Computed values

a-Si3N4 with an areal density of 4.3 per nm² for NH2 and 4.3 per nm² for NH, reaction N-H* + HfCl4 → N-HfCl3* + HCl at a full inhibitor layer of hexafluoroacetylacetone (enol) (bound by Hhfac + NH2* → C5HO2F6* + NH3; 1.7 per nm²), less one molecule per cell,, A = 1.16 nm² per cell by r2SCAN+rVV10 (remark: not checked against measurements; its edge-sharing tetrahedra may be unusually reactive; one patch of a glass that a learned potential made; the slab has a lower form) → reaction energy (from the separated reactants to the separated products) -0.18 eV